Calculated properties

Formula & Space group & System & Method & Remark & Result \\
\hline
gas-phase negative ion formation via e⁻ + CoCl₂(C₂H₄) → CoCl(C₂H₄) + Cl⁻ & - & - & PBE0-D3(BJ)//ωB97X-D3(BJ) & not checked against measurements & minimum energy thermochemically required for the reaction at 0 K -0.53 eV \\
regular O atom near the interface of amorphous Al2O3 on β-Ga2O3(-201) & - & 3.1 Å into the amorphous Al2O3 from interface 1, total charge +1, reaction: O-H → H on another O, sought towards the channel's middle & HSE06 + transition-state theory with a kT/h prefactor & one path at one site in one model; not checked against measurements & log10 k_−1 (k_−1 in s⁻¹, reverse step, ZPE-corrected) at 125 °C 10.5; log10 k_−1 (k_−1 in s⁻¹, reverse step, ZPE-corrected) at 400 °C 11.7 \\
5-layer stack of WSe2 in AbA CaC AcA BaB AbA stacking & - & sites lettered from the bottom, anions in capitals & rev-vdW-DF2 with spin-orbit coupling & not checked against measurements & conduction band edge at a fraction 0.56 of the path from Γ to K with respect to the vacuum level above the slab -4.070 eV; CBM weight on layer 1 from the bottom 1 %; CBM weight on layer 2 from the bottom 8 %; CBM weight on layer 3 from the bottom 32 %; CBM weight on layer 4 from the bottom 47 %; CBM weight on layer 5 from the bottom 12 % \\
Cl_Si in CoSi(100) (Co/Si-terminated, site depth 4.4 Å) & - & - & rev-vdW-DF2 & run without spin, though it may be magnetic & h_Cl above the clean-surface top atomic plane -4.45 Å; off-centre displacement of the chlorine atom 0.21 Å; closest chlorine–cobalt contact distance 2.19 Å; Cl Bader charge -0.51 e; max. host atom displacement 0.16 Å \\
low-density amorphous structure of InGaZnO₄ at 5.24 grams per cubic centimetre & - & O atom (bonded to 1 In, 1 Ga and 1 Zn at 1.84 to 2.11 Å), defect-free, quenched sample 1 & HSE06 on r2SCAN geometries & such values missed their lab check; a learned potential made the glass & C_Q (e²qQ/h) of ¹⁷O 5.00 MHz \\
surface dissociation of adsorbed P2 to 2 adsorbed P atoms on the aluminum-terminated (110) facet of Al₃Ta & - & - & RPBE//rev-vdW-DF2 & the barrier may be too low, as DFT didn't follow the whole path & intrinsic activation energy of the surface step, from the adsorbed reactant 1.23 eV \\
dissociative ionization of gas-phase FeOCl₂ by electron impact to give FeCl₂⁺ + O + 2e⁻ & - & - & ωB97M-V//ωB97X-D3(BJ) & not checked against measurements; the double hybrid and the other functionals disagree & minimum energy thermochemically required for the reaction at 0 K 12.18 eV \\
aminated monoclinic HfO2(001), with 3.8 bridging NH2 and 3.8 bridging OH per nm² & - & reaction N-H* + Hf(NMe2)4 → N-Hf(NMe2)3* + HNMe2 (first ligand exchange), 1.06 nm² cell & r2SCAN+rVV10 & not checked against measurements & E_ads before reaction (negative = bound) -1.54 eV; energy of the separated products relative to the separated reactants -1.12 eV; energy of reaction from isolated reactants to isolated products, at the best site identified -1.32 eV; reaction energy to the adsorbed product state, referenced to the separated reactants, before desorption -1.63 eV; E_des (product) 0.51 eV \\
rhodium aluminide & Pm3̄m & rhodium atoms randomly occupying aluminum lattice sites, 2.8 per 100 lattice sites, or 6% of the Al sites & LDA on PBEsol geometries & - & N(EF) 0.30 states/(eV atom) \\
m-ZrO₂(1̄11) hydroxylated with 4.5 bridging OH nm⁻² & - & Mo(CO)6 adsorbed, 1.33 nm² cell, gas at 10 Pa & transition-state theory on ωB97M-V//r2SCAN+rVV10 & not checked against measurements & log10 of the equilibrium fractional coverage of the molecular (non-dissociated) precursor state at 250 °C, ignoring its reactions -6.7 \\
the aqueous equilibrium [PtCl(H2O)3]⁺ + Cl⁻ ⇌ [PtCl2(H2O)2] + H2O & - & - & LC-ωPBE-D3(BJ)/SMD//B3LYP-D4 with no outer waters & the same calculation in ωB97M-V/SMD missed its lab check; the method's mean absolute error on like measurements is 8.8 log units & log stability constant (log₁₀ K) at 25 °C 14.9 \\
thermal ALD of RhSi on Si-terminated MnP-type RhSi(011) (b < a < c) using Rh(CH₂CHCH₂)(CO)₂ followed by Si₂H₆ & - & doses: 10 Pa for 2 s then 100 Pa for 10 s, with 5 s purges & a mean-field microkinetic model on RPBE//rev-vdW-DF2 (worse than guessing on published processes) & this model missed its lab check; growth from the precursor alone may be false; the model has no sink for the precursor's carbon, so any that stays limits growth; unlimited, CVD-like growth from an endless supply of gas, off the film's composition, with solid C favoured & net Rh deposition per ALD cycle at 400 °C 310 atoms/nm²; net Si deposition per ALD cycle at 400 °C 85 atoms/nm² \\
gaseous SnCl2 & - & name: tin dichloride & ωB97M-V//ωB97X-D3(BJ) & - & ΔE_relax (cation, neutral geometry → cation geometry) -0.25 eV; negative-ion energy change on relaxing from the neutral's geometry -0.22 eV \\
N(CH₃)₂(a) + H₂O(a) → HN(CH₃)₂(a) + OH(a) on a Mo(111) surface & - & - & harmonic transition-state theory on rev-vdW-DF2 & this method missed its lab check on barriers & log10(kf/s⁻¹) at 200 °C, per site at unit coverages 9.4; log10(kf/s⁻¹) at 300 °C, per site at unit coverages 9.8; log10(kf/s⁻¹) at 400 °C, per site at unit coverages 10.1; base-10 logarithm of the per-site reverse rate constant in s⁻¹ at 300 °C and unit coverages 6.9 \\
the reaction AlHBr2* → AlBr2* + H* on Al-terminated γ-TiAl(110) & - & - & RPBE//rev-vdW-DF2 & this method puts whole depositions too far uphill & reaction energy for separately adsorbed reactants and products -0.39 eV \\
Ti₂CN & I4₁/amd & diffusion of titanium-site cobalt via titanium vacancies, an ordered alloy & r2SCAN & this method missed its lab check & activation energy of diffusion at a fixed vacancy concentration 3.53 eV \\
a-Ga₂O₃ & - & Ga atom (bonded to 4 O; 3.69 Å from the defect) (the lower in coupling of 2 such) at an O vacancy holding two H (charge +2; as one H on metal and a hydroxyl; the missing O was bonded to 4 Ga; nearest metals Ga at 1.8 Å, Ga at 2.1 Å, Ga at 2.2 Å, Ga at 2.4 Å and Ga at 3.3 Å) & HSE06 on r2SCAN geometries & such values missed their lab check; a learned potential made the glass & nuclear quadrupole coupling constant C_Q of ⁷¹Ga -19.7 MHz \\
alpha-aluminum(III) oxide & - & complex of nitrogen replacing oxygen and nitrogen replacing oxygen, charge +1, spin 1/2, about C1 symmetry, nucleus: N with 1 N at 1.42 Å and 3 Al at 1.86 to 2.01 Å, part of the defect, 1.42 Å from the atom with the most spin & HSE06 & the sign means little, as η is near 1 & ¹⁴N nuclear quadrupole coupling constant -5.09 MHz; asymmetry parameter of the electric-field-gradient (EFG) tensor 0.97 \\
wurtzite-type Al₀.₆₇Sc₀.₃₃N doped with magnesium on 4.17% of the cation sites and oxygen on 4.17% of the anion sites & - & stress-free, one quasi-random Al30Sc16Mg2N46O2 cell & LDA & - & static dielectric tensor component ε11 = ε22 at constant strain (3 ∥ c) 9.69; static dielectric constant along c at fixed strain 14.89 \\
zinc-blende SiGe & F-43m & interstitial B, an ordered alloy, charge 0, spin 1/2, about Cs symmetry, nucleus: Si with 1 B at 1.96 Å and 3 Ge at 2.38 to 2.47 Å, 2.92 Å from the atom with the most spin & DD-PBE0 on HSE06 geometries & this charge is never the stable one; the isotropic part lacks core polarization & ²⁹Si isotropic hyperfine coupling constant -59.8 MHz; anisotropic ²⁹Si hyperfine constant b (A∥ = a + 2b) -0.40 MHz \\
α-quartz SiO₂(0001) with 9.7 OH per nm² before adsorption, all in geminal Si(OH)2 pairs, after taking up 1.4 HCl per nm² & - & 1.44 nm² cell & r2SCAN+rVV10 & from a provisional projection & bond-averaged H-Cl ICOHP for added H atoms with Cl coordination number 1 -7.38 eV; average H–Cl ICOBI of added H atoms coordinated to 1 Cl 0.79 \\
adsorbate-free Cu₂O(111) & - & ligand transfer O* + NbF5 → O-NbF4* + F*, which hands F to a top Cu atom (originally bonded to 1 O), 1.24 nm² cell & transition-state theory on rev-vdW-DF2//r2SCAN+rVV10 & not checked against measurements; a higher saddle may lie on the way; a ligand has nearly transferred in the adsorbed state; a lower path may exist; a spin crossing wasn't calculated; a surface atom is also pulled from its site; an electron probably moves on adsorption; its electronic state is in doubt; much of the barrier may be the way back from a partly reacted state; other bonds change too; the surface has already gained unpaired spins & log10 of the rate constant (s⁻¹) from the adsorbed state at 150 °C 4.9; log10 of the rate constant (s⁻¹) from the adsorbed state at 250 °C 6.6; log10 of the rate constant (s⁻¹) from the adsorbed state at 350 °C 7.8 \\
B-doped zinc-blende AlN (6.25% of cations replaced) & - & stress-free, one quasi-random Al45B3N48 cell & r2SCAN+rVV10 & not checked against measurements & energy referenced to the wurtzite polymorph 45.2 meV per formula unit \\
the reaction CH2C(C)CH* → CH2CCH* + C* on Ru(10-11) & - & - & r2SCAN+rVV10//rev-vdW-DF2 & not checked against measurements & reaction energy for separately adsorbed reactants and products -0.87 eV \\